compound & symmetry & method & unscreened free-electron (Drude) plasma energy [eV] & minimum unscreened ħω_p over polarizations [eV] & lowest bulk plasmon energy [eV] & plasmonic quality factor −ε$_1$/ε$_2$ at 633 nm & solar absorptance α$_s$ (opaque) [%] & visible light transmission (VLT) through a 10 nm film [%] \\
\hline
Ag$_3$Al$_2$Zn$_7$ & P2/m & DFT (r2SCAN) & 6.22 & 5.81 & 11.81 & 0.98 & 21 & 13 \\